cubic Co₆Hf₂C in Fm3̄m, cubic, magnetic ordering: ferromagnetic by HSE06 → net spin moment 0.2 μB/atom
hexagonal Ga₃Ag₂Ba in P6/mmm, hexagonal by SevenNet-l3i5 (machine-learned potential) → lowest q = 0 optical phonon frequency ν_opt (minus sign if imaginary) 21.72 1/cm